Calculated properties

1. Ru4Ni (Immm), (001) surface, 6.5 Å film: r2SCAN+rVV10 work function φ 4.3 eV
2. BaPdZnAl (R3m, No. 160), (112̄0)-oriented surface, 8.7 Å thin film: r2SCAN+SOC work function φ 2.6 eV
3. VIr8, (110) film, about 11 Å thick ({100} on the underlying cubic axes), with Cu for the outermost Ir: HSE06 hybrid DFT work function φ 4.1 eV
4. RhAg₂F₈ (C2/m, No. 12), (100)-oriented surface, 14.5 Å thin film: AM05 work function φ 6.9 eV